Computed values

Crystal & Case & Method & Remark & log10 of the back-reaction rate constant in s⁻¹ at 250 °C \\
\hline
clean TiN(100) & reaction Mo(CO)6 → Mo(CO)5* + CO* at a full inhibitor layer of (dimethylamino)dimethyl(octyl)silane (bound by SiMe2(nOct)(NMe2) → SiC12H28N* + ½ H2; 1.1 per nm²), cell footprint 1.78 nm², gas pressure set to 10 Pa & transition-state theory on r2SCAN+rVV10 & not checked against measurements; from a constrained structure, not a true saddle; its electronic state is in doubt; with estimated vibrations & 11.6 \\